Simulation summary

When Sr2MnTiO5 (Ima2) is calculated with HSE06, on the structure from r2SCAN+U, the ion-clamped dielectric constant is 4.31.